At the PBEsol on r²SCAN+rVV10 geometries level, a t-ZrO₂ (101) slab in vacuum (P42/nmc, 6 cation layers) (Miller indices referred to a 3.6 × 3.6 × 5.2 Å cell, clean surfaces, 1 Mg substituting for Zr and 1 O vacancy per 45 Å² cell, dopants in the central layers) (remark: not checked against measurements; the doped film is only metastable; includes a rearrangement of a face) shows an E_sol(Mg), rock-salt MgO consumed, monoclinic ZrO₂ released of 1.118 eV per Mg and an absolute change on doping in the vacuum-level difference between the two faces of 0.31 eV.